crystal	space group	theory	remark	result
YMg3Rh8	R3m	DFT (r2SCAN)	-	shear modulus 65.5 GPa; Young's modulus 174 GPa; Poisson's ratio (μ) 0.33; mass density 8.37 g/cm^3; bulk modulus (K) 166 GPa; Ranganathan–Ostoja-Starzewski anisotropy index 0.44
Chevrel-phase NdMo6S8	-	DFT (r2SCAN)	-	second-order elastic constant C11 131 GPa; second-order elastic constant C12 52.1 GPa; second-order elastic constant C13 63.7 GPa; second-order elastic constant C33 247 GPa; second-order elastic constant C44 53.8 GPa; second-order elastic constant C14 12.4 GPa
LiMg(NH3)2(BH4)3	P63/m	DFT (r2SCAN)	-	volume per atom 8.2 Å³ per atom
CaLaCo4B4	P4/mmm	DFT (r2SCAN)	-	theoretical bandgap energy 0.00 eV
YAgW2O8	P1	r²SCAN shifted to the HSE06 gap	-	589 nm refractive index along an indicatrix axis inclined at 17° to b 2.12; refractive index at 589 nm in a direction 15° from the a axis 2.21; principal refractive index at 589 nm (axis inclined 48° to c) 2.33
GaTaVO6	P4_2nm	r²SCAN+U	-	Bader partial charge averaged over Ga sites 2.05 e; Bader partial charge averaged over Ta sites 3.06 e; Bader partial charge averaged over V sites 2.26 e; Bader partial charge averaged over O sites -1.23 e
Mg3PdSn	Pmma	DFT (r2SCAN)	-	wavelength at the reflectance minimum 740 nm; reflectance R(λ_dip) 66 %
SrPuN2	P6_3/mmc	DFT (r2SCAN)	-	volume per atom 16.5 Å³ per atom
Ba2Cu4Sb3As	P-4m2	DFT (r2SCAN)	-	magnitude of CQ(As) 157 MHz; maximum arsenic nuclear quadrupole resonance (NQR) frequency 78.7 MHz
SrCuPuSe3	Cmcm	r²SCAN+rVV10 shifted to the HSE06 gap	-	n (E ∥ a, λ = 589 nm) 2.42; refractive index along the b axis at 589 nm 2.69; RI at 589 nm (along c) 2.95
Ti2Pt8Ge	Immm	DFT (r2SCAN)	-	ρλ along the worst axis 72.1 ×10⁻¹⁶ Ω m²
RbKThCl6	P-31c	hybrid DFT (HSE06)	-	theoretical minimum direct band gap 6.74 eV; bandgap calculated with spin–orbit coupling (SOC) 6.70 eV; theoretical min. direct gap (incl. SOC) 6.70 eV
Sc6AgIn5	Cmmm	DFT (r2SCAN)	-	Vzz at the Ag nucleus -1.52 ×10²¹ V/m²; EFG asymmetry parameter η at the Ag site 0.18
C13H14N2O6S	P-1	r²SCAN+rVV10 shifted to the HSE06 gap	-	refractive index in the long-wavelength limit 1.78; ion-clamped dielectric constant 3.16; refractive index at 589 nm 1.82; static electronic birefringence 0.356; optical birefringence at 589 nm 0.400; Abbe number Vd 24
La2RhIr3P4	P-4m2	DFT (r2SCAN)	-	partial DOS of La 5d states at EF per eV and La atom 0.51; partial DOS of La 4f states at EF per eV and La atom 0.098; partial DOS of Rh 4d states at EF per eV and Rh atom 0.87; partial DOS of Ir 5d states at EF per eV and Ir atom 0.44; partial DOS of P 3p states at EF per eV and P atom 0.27
Ta9Te8	P1	DFT (r2SCAN)	-	ρλ along the worst axis 251 ×10⁻¹⁶ Ω m²
HfZrPd3	C2/m	DFT (r2SCAN)	-	volume per atom 17.5 Å³ per atom
Tl4Ca3F10	I4/mmm	r²SCAN shifted to the HSE06 gap	-	refractive index in the long-wavelength limit 1.72; ion-clamped dielectric constant 2.98; refractive index at 589 nm 1.76; static electronic birefringence 0.005; optical birefringence at 589 nm 0.004; Abbe number Vd 32
Sc2FeRh	P4/mmm	DFT (r2SCAN)	-	volume per atom 16.7 Å³ per atom
Na3Ca2NbO6	Fddd	DFT (r2SCAN)	-	effective hole mass along the crystallographic c axis 2.9 m₀; a-axis hole mass mh,a 3.8 m₀; m*h,b 12 m₀
calcium hexafluoroplatinate	P-31c	DFT (r2SCAN)	-	average Bader volume of Ca 12.1 Å^3; average Bader volume of Pt 12.1 Å^3; average Bader volume of F 15.2 Å^3
C4H4Br4O4Pb3	Pbcn	r²SCAN shifted to the HSE06 gap+SOC	-	absorption threshold for vertical transitions at α = 1 μm⁻¹ 3.55 eV; theoretical absorption onset relative to the band gap 0.02 eV; absorption threshold for vertical transitions at α = 10 μm⁻¹ 3.75 eV; absorption coefficient at 589 nm from direct transitions 0.00 per μm; theoretical maximum power conversion efficiency of a 0.5 μm thick solar cell from direct absorption 1.0 %
Ni5PdSe8	F-43m	DFT (r2SCAN)	metallic, and in good metals electrons carry most of the heat	B/G ratio 3.09; longitudinal sound velocity 4.43 km/s; vt 2.11 km/s; mean sound speed 2.37 km/s; θ_Debye 268 K; lower limit of lattice thermal conductivity 0.70 W/(m·K)
C15H13ClN4O4	P-1	r²SCAN+rVV10	-	shortest H–N bond length 1.03 Å; shortest C–H bond length 1.08 Å; shortest C–N bond length 1.15 Å; shortest O–Cl bond length 1.44 Å
Ba4Ru3O10	Cmce	DFT (r2SCAN)	-	second-order elastic constant C11 185 GPa; second-order elastic constant C12 77.0 GPa; second-order elastic constant C13 68.4 GPa; second-order elastic constant C22 187 GPa; second-order elastic constant C23 78.9 GPa; second-order elastic constant C33 160 GPa
TiTaMn	Imma	DFT (r2SCAN)	-	magnitude of CQ(Ta) 389 MHz; maximum tantalum nuclear quadrupole resonance (NQR) frequency 74.9 MHz; Vzz at the Mn nucleus -2.68 ×10²¹ V/m²; EFG asymmetry parameter η at the Mn site 0.91; magnitude of CQ(Mn) 21.4 MHz; maximum manganese nuclear quadrupole resonance (NQR) frequency 5.73 MHz
Ba2Mg3In4Al	P-4m2	DFT (r2SCAN)	-	ΔHf -0.38 eV/atom
Zr5BBi3	P6_3/mcm	DFT (r2SCAN)	-	shortest Zr–B bond length 2.46 Å; nearest-neighbour Zr–Zr distance 2.94 Å; shortest Zr–Bi bond length 3.01 Å
Mn2Ni	Pnma	DFT (r2SCAN)	-	second-order elastic constant C11 222 GPa; second-order elastic constant C12 94.2 GPa; second-order elastic constant C13 42.3 GPa; second-order elastic constant C22 160 GPa; second-order elastic constant C23 65.3 GPa; second-order elastic constant C33 247 GPa
LiAg3Ir2O6	C2/m	DFT (r2SCAN)	-	average Bader volume of Li 3.1 Å^3; average Bader volume of Ag 18.8 Å^3; average Bader volume of Ir 12.1 Å^3; average Bader volume of O 11.4 Å^3
V6CoIr5	C2/m	DFT (r2SCAN)	-	N(EF) 0.52 per eV per atom
AgNb2Se2S4	C2/m	r²SCAN+rVV10	-	Vzz at the Ag nucleus 10.7 ×10²¹ V/m²; EFG asymmetry parameter η at the Ag site 0.07; Vzz at the Nb nucleus 6.52 ×10²¹ V/m²; EFG asymmetry parameter η at the Nb site 0.68; magnitude of CQ(Nb) 50.5 MHz; maximum niobium nuclear quadrupole resonance (NQR) frequency 8.09 MHz